Simulation summary

monoclinic HfO2, lead at the hafnium position (Pb_Hf), total magnetization (μB): 1 for q = -1, 0 for q = -2 by HISS + one-dimensional multiphonon theory with HSE06 coupling (remark: one charge is never the lowest (negative U); such values missed their lab check badly, and real capture can be far faster) -> direct multiphonon capture cross-section at 300 K (electron capture at charge -1) 1.7e-22 cm²